Computed values

* AlHI2* → AlHI* + I* step on Al-terminated D0₂₃-ZrAl3(110): optB88-vdW//rev-vdW-DF2 (remark: the same calculation in rev-vdW-DF2 missed its lab check) activation energy from the adsorbed reactant 0.15 eV, apparent activation energy relative to the gas-phase reactant -2.36 eV
* bare Cu(111), surface Cu atom (bonded to H and 9 Cu, and to N of the adsorbate; 0.2 Å above the adsorbate-free surface's top heavy atom) beside the adsorbed product of the step N2H4 → NHNH2* + H* (N2H4 dissociates at a bond to H), coverage 1.14 per nm²: r2SCAN on r2SCAN+rVV10 geometries (remark: the product may have lower forms) ground-state QTAIM charge of Cu 0.26 e, q_Bader(Cu) with the core hole (hole charge included) 0.76 e
* pristine Ir(111), ordered monolayer of the thiol C2H6S (R-SH → RS* + ½ H2, R = ethyl), surface density 5.24 molecules per nm², 1 in each cell: optB88-vdW on rev-vdW-DF2 geometries (remark: this kind of calculation missed its lab check; such changes were mostly too negative; noisy by about 0.05 eV) coating-induced work function change -2.21 eV
* hydroxylated (0001) surface of hexagonal La2O3 with 10.0 OH groups per square nanometer, band of the symmetric La-O stretch of OH bonded to Hf and two La (mixed with the skeletal bend at Hf bonded to three Cl and three O; one mode per cell) at the reacting site after the step O-H* + HfCl4 → O-HfCl3* + HCl, 1.2 nm² supercell: rev-vdW-DF2 (remark: such values missed their lab check in r2SCAN+rVV10; one of several forms of this termination; the product may have lower forms; less sure, as it couples to atoms that were held) harmonic normal-mode frequency 304 cm⁻¹
* strontium- and tin-codoped wurtzite GaN, with 8.33% and 8.33% of cation sites occupied, respectively, 0 GPa, Ga40Sr4Sn4N48 quasirandom supercell, single configuration: r2SCAN+rVV10 mean basal-plane Born effective charge of Ga (⊥ c) 2.67 e, mean Z*33 of Ga (3 ∥ c) 2.78 e, mean basal-plane Born effective charge of Sr (⊥ c) 2.29 e, mean Z*33 of Sr (3 ∥ c) 2.43 e, mean basal-plane Born effective charge of Sn (⊥ c) 3.29 e, mean Z*33 of Sn (3 ∥ c) 3.59 e
* Br2-induced oxidation in water of the In–N linkage in an In(OH)2(H2O)–NH2 cluster representing InN, stepwise oxidative pathway, 1 M etchant, 3 added explicit waters: LC-ωPBE-D3(BJ)/SMD//B3LYP-D4 (remark: this method missed its lab check; includes the metal's uptake of water; the metal may hold too few waters) ΔG of the reactant complex vs. separated reactants (25 °C) 25.3 kJ/mol, Gibbs energy of the first intermediate relative to the separated reactants, with the bond whole and no new group other than water on the metal, 25 °C 1.3 kJ/mol, Gibbs energy of the third transition state relative to the separated reactants (In-Br forms and In-O breaks, 25 °C) 1.2 kJ/mol, Gibbs free energy of the fourth transition state (In-N bond cleavage) relative to the separated reactants at 25 °C -14.8 kJ/mol
* one H substituting for O in amorphous SnO2, 0 charge state, H–Sn bond lengths 1.78 Å and 2.04 Å, shortest H···O distance 2.35 Å: r2SCAN (remark: a learned potential made the glass) Bader charge of H -0.40 e
* initially bare Mo(110), then modified (added N: 1.2 per nm²), recoil ejection of Mo from the surface, kick along the outward normal to the Mo atom, which has 10 Mo-Mo and 1 Mo-N bonds to the surface and lies 1.10 Å below the highest atom, 0.84 nm² cell at 0 K, one trajectory after a recoil of 9.643 eV: r2SCAN molecular dynamics restoring force on the molybdenum atom at t = 109.72 fs 1.98 eV/Å, restoring force on the molybdenum atom at t = 137.79 fs 1.33 eV/Å, restoring force on the molybdenum atom at t = 177.09 fs 0.55 eV/Å, restoring force on the molybdenum atom at t = 233.23 fs 0.14 eV/Å
* COH(ads) → OH(ads) + C(ads) on mixed-terminated (Al/Co) CoAl(110): rev-vdW-DF2 (remark: not checked against measurements) reaction energy with each species adsorbed separately -0.38 eV
* zirconium(III) nitride (ZrN) (Fm-3m), isolated [100] nanowire with a diameter of 0.45 nm, made, 6 atoms per unit cell, composition Zr3N3: RPBE on rescaled r2SCAN geometries (remark: this method missed its lab check on elements' work functions; run without spin, though it may be magnetic) WF 2.54 eV
* •Si≡C3 defect near the SiO2/4H-SiC(11-20) interface, 0.8 Å into the 4H-SiC from interface 1, total charge +1, reaction: Si-H + H in a bond of the channel → bare Si + H2: HSE06 (remark: one path at one site in one model; the bonds that change differ from those named; the H2 is bound to the site; may include a change elsewhere in the stack; this method missed its lab check) ΔEIS vs. neutral dangling bond, gas-phase H2 and a hole at the 4H-SiC valence band maximum -2.02 eV, ΔETS vs. neutral dangling bond, gas-phase H2 and a hole at the 4H-SiC valence band maximum -0.95 eV, ΔE_final relative to neutral dangling bond alone, H2 in the gas phase and a hole at the valence band maximum of 4H-SiC -1.79 eV
* bare Rh(111), ordered monolayer of the phosphonic acid C11H25O4P (R-PO(OH)2 → RPO3H* + ½ H2, R = 11-hydroxyundecyl): BEEF-vdW on rev-vdW-DF2 geometries (remark: this kind of calculation missed its lab check) surface density that minimises the energy per adsorbed molecule (3.22, 4.02 and 4.6 compared) 3.22 molecules/nm²
* CF2 adsorbed on GaN(10-10), with one F on each top Ga and one H on each top N, coverage 1.01 per nm², intact: r2SCAN+rVV10 (remark: at best metastable, as a reacted form is lower in r2SCAN+rVV10; a bond of the surface opens) adsorption-induced deformation energy of the surface 2.71 eV, energy cost of distorting the adsorbate from its free geometry to its adsorbed geometry 0.20 eV, interaction energy (E_int) of the distorted fragments, adsorbate and surface -4.03 eV, nonlocal correlation contribution to the adsorption energy (dispersion) -0.25 eV, ΔZPE of adsorption 0.12 eV, highest harmonic vibrational frequency of the adsorbate 1194 cm⁻¹
* vacancy of Mo beside O on Te's site in free-standing monolayer 2H-MoTe2: HSE06 (remark: such sites, shapes and spins missed their lab check) total spin magnetization for charge state +1 1 μB, d(O–Mo) to the nearest neighbour at q = +1 1.92 Å, O Bader charge, charge state +1 -1.02 e, d(O–Mo) to the nearest neighbour at q = 0 1.91 Å, O Bader charge, charge state 0 -1.02 e, d(O–Mo) to the nearest neighbour at q = -1 1.90 Å
* an O vacancy near the interface of amorphous Al2O3 on monolayer WSe2, 5.5 Å into the amorphous Al2O3 from interface 2, at a site bonded to 3 Al, Fermi level at the VBM of monolayer WSe2, against O2 molecules: r2SCAN+rVV10 (remark: one site in one model; not checked against measurements) E_f (q = +1) 5.63 eV, E_f (q = 0) 6.37 eV
* interstitial hydrogen in amorphous indium gallium zinc oxide (In:Ga:Zn = 2:3:1), 174-atom model no. 6: HSE06 (relaxed in HSE06) + transition-state theory with r2SCAN prefactors (remark: a learned potential made the glass; the activation energy is too high, to judge by measurements) log10 of the pre-exponential factor of the diffusion coefficient in cm²/s, q = +1, from 100 to 400 °C -1.8
* amorphous InGaO_x (In/Ga = 1/1), Ga atom (bonded to 4 O; 3.66 Å from the defect) at an O vacancy (charge 0; the missing O was bonded to 2 In and 2 Ga; nearest metals In at 2.0 Å, Ga at 2.0 Å, Ga at 2.4 Å, In at 2.9 Å and In at 3.4 Å): r2SCAN (remark: not checked against measurements; a learned potential made the glass; with the core hole its sign may differ) initial-state ΔBE(Ga 1s) vs. the Ga mean in the defect-free film -0.25 eV, initial-state contribution to the Ga 1s binding energy shift, referenced to the same atom with no defect present 0.06 eV
* glassy In2O3, H atom (of a hydroxyl; nearest O at 0.989 and 1.73 Å; its O has In at 2.15 Å (which has 5 O), In at 2.17 Å (5 O), In at 2.52 Å (6 O)) at an O vacancy holding two H (charge +2; as one H on metal and a hydroxyl; the missing O was bonded to 4 In; nearest metals In at 2.0 Å, In at 2.3 Å, In at 2.4 Å, In at 2.9 Å and In at 4.0 Å): r2SCAN (remark: such values missed their lab check, which had only other elements; a learned potential made the glass) C_Q (e²qQ/h) of ²H 0.221 MHz, asymmetry ηQ of the quadrupole coupling tensor 0.09
* As vacancy near the pseudomorphic In0.5Al0.5As/In0.5Ga0.5As(001) interface, d_int = 8.1 Å in In0.5Al0.5As (interface #2), 1NN shell: 2 Al, 2 In: r2SCAN (remark: one site in one model; one charge is only metastable; the same calculation in HSE06 missed its lab check) Fermi level position above the In0.5Ga0.5As VBM where the stable charge state changes between +1 and 0 0.58 eV, Fermi level position above the In0.5Ga0.5As VBM where the stable charge state changes between +1 and -1 0.53 eV, Fermi level position above the In0.5Ga0.5As VBM where the stable charge state changes between 0 and -1 0.47 eV
* loss of one I atom from adsorbed SiI4 to the surface, forming SiI3* and I*, on Si-terminated Mo5Si3(110): rev-vdW-DF2 (remark: this method missed its lab check; the barrier may be too low, as DFT didn't follow the whole path; it probably has a faster way to split) activation energy from the adsorbed reactant 0.27 eV, apparent activation energy relative to the gas-phase reactant -2.45 eV
* B-ditantalum pentoxide (C2/c), palladium atom occupying a tantalum lattice site: DD-RSH-CAM (remark: less sure for a partly filled d or f shell) trap level Et − Ev (+/0) 1.67 eV, trap depth Ec − Et (+/0) 3.98 eV, trap level Et − Ev (0/-) 2.15 eV, trap depth Ec − Et (0/-) 3.49 eV, trap level Et − Ev (3-/4-) 5.11 eV, trap depth Ec − Et (3-/4-) 0.53 eV
* amorphous SiO2 with a free OH density of 1.4 nm⁻², etch step (*O)Si(OH)3 + H2O(g) → *OH + Si(OH)4(g) (H2O breaking the last Si-O back bond; once the site has reacted with 2 H2O), scission of the 1.64 Å bond at the Si with starting Si-O bonds of 1.62, 1.63, 1.63 and 1.64 Å, in-plane cell area 1.45 nm²: transition-state theory on HSE06-D3(BJ)//r2SCAN+rVV10 (remark: r2SCAN+rVV10 missed its lab check on barriers; a higher saddle may lie on the way; one patch of a glass that a learned potential made; one site of one small amorphous model; the barrier may be largely the molecule's release from another site; the products lie above the transition state; the surface is metastable, as it has a lower form) log10 of the forward rate per vacant site (s⁻¹) from the gas at a reactant partial pressure of 1 Torr and 250 °C -6.2, log10 of the forward rate per vacant site (s⁻¹) from the gas at a reactant partial pressure of 1 Torr and 600 °C -3.0, log₁₀ of the surface reaction rate constant k (s⁻¹) from the adsorbed state at 25 °C -19.7, log₁₀ of the surface reaction rate constant k (s⁻¹) from the adsorbed state at 250 °C -5.5, log₁₀ of the surface reaction rate constant k (s⁻¹) from the adsorbed state at 600 °C 2.1
* corundum (aluminum(III) oxide), gold atom occupying an aluminum lattice site, net spin moment: 1 μB for charge +1, 2 μB for charge 0: HISS (remark: this method missed its lab check) trap level Et − Ev (+/0) 2.94 eV, trap depth Ec − Et (+/0) 6.51 eV
* CCHCHCC(ads) → CHCHCC(ads) + C(ads) on mixed-terminated (Al/Ru) RuAl(110): rev-vdW-DF2 (remark: this method missed its lab check) activation energy from the adsorbed reactant 1.41 eV